Computed values

We ran MS1 on RbFeI3 in No. 194 (↑↑↓↓) and found that its net magnetic moment μ is 0.00 μ_B/atom. When TiOF in No. 92 is calculated with HSEsol, the net magnetic moment μ is 0.33 μ_B/atom. When SbNi7O12 in No. 8 is calculated with DFT (r2SCAN), the net magnetic moment μ is 0.41 μ_B/atom. We ran hybrid DFT (HSE06) on NbMn2Te6 in No. 12 (+1.6% biaxial (010) strain at constant perpendicular cell length) and found that its net magnetic moment μ is 0.78 μ_B/atom. We ran r2SCAN+rVV10 on Fe2Cr3O12 in No. 14 (using the Fe2Se3O12 cell parameters) and found that its net magnetic moment μ is 0.59 μ_B/atom. When Sr2UCoO6 in No. 225 is calculated with PBEsol+U, the net magnetic moment μ is 0.30 μ_B/atom. We ran WC on FeGe2 in No. 140 (uniaxial [001] strain of +0.75%) and found that its net magnetic moment μ is 0.40 μ_B/atom. When hexagonal Fe3Ge (uniaxial [0001] strain of +1.2%) is calculated with r2SCAN-L, the net magnetic moment μ is 1.65 μ_B/atom. As measured, unstrained Fe3Ge (Ni3Sn type, P63/mmc) has a saturation moment per atom of 1.43 μB. When Mo2VS6 in No. 12 is calculated with rev-vdW-DF2, the net magnetic moment μ is 0.02 μ_B/atom. We ran DFT (r2SCAN) on PtCo4Pd in P3m1 and found that its net magnetic moment μ is 1.34 μ_B/atom. We ran AM05 on Li3RhO4 in No. 139 and found that its net magnetic moment μ is 0.24 μ_B/atom. We ran DFT-PBEsol on FePtPd14 in Amm2 and found that its net magnetic moment μ is 0.48 μ_B/atom.